r2SCAN+rVV10//rev-vdW-DF2 run on the reaction CH2CHCHCH* → CHCHCHCH* + H* on Ru(0001) (remark: the same calculation in rev-vdW-DF2 missed its lab check) finished: energy barrier for the surface reaction from the adsorbed initial state = 0.28 eV
RPBE//rev-vdW-DF2 run on reaction Ir(EtCp)(cod)* → Ir(cod)* + (EtCp)* on Ir(211), cod: 1,5-cyclooctadiene finished: energy barrier for the surface reaction from the adsorbed initial state = 0.15 eV, apparent activation barrier, referenced to the gas-phase reactant = -0.46 eV
RPBE//rev-vdW-DF2 run on SiBr₂* → SiBr* + Br* on Mo(111) (remark: a reactant or product has no intact minimum; further bonds break past the saddle) finished: energy barrier for the surface reaction from the adsorbed initial state = 0.06 eV, apparent activation barrier, referenced to the gas-phase reactant = -2.79 eV
r2SCAN+rVV10//rev-vdW-DF2 run on reaction cyclo[C(CH2CH3)CH2CH2CHCH]* → EtCpH* + H* on Rh(211), EtCpH: 1-ethylcyclopentadiene (remark: the same calculation in rev-vdW-DF2 missed its lab check; the slab's lower magnetic state isn't used) finished: energy barrier for the surface reaction from the adsorbed initial state = 0.18 eV